Simulation summary

Formula & Case & Theory & Interatomic distance R(Cu-Cl) for the bond cleaved during the reaction [angstrom] & Mayer bond index of the Cu-Cl bond that the reaction cleaves & Interatomic distance R(Ge-H) for the bond cleaved during the reaction [angstrom] & Mayer bond index of the Ge-H bond that the reaction cleaves & r(Cu–H) for the bond made in the reaction [angstrom] & Cu-H Mayer bond order (bond formed by the reaction) \\
\hline
gas-phase CuCl···GeH₄ adduct formed prior to ligand exchange to CuH and GeH₃Cl & calculated as a singlet & ωB97X-D3(BJ) & 2.09 & 0.99 & 1.63 & 0.56 & 1.60 & 0.41 \\